First-principles data

formula & space group & theory & me* [m_0] \\
\hline
AgPSe4 & C2/c & r2SCAN+rVV10 & 1.20 \\